Calculated properties

r²SCAN+U run on CsMn4O8 in C2/m finished: enthalpy of formation = -1.9 eV atom⁻¹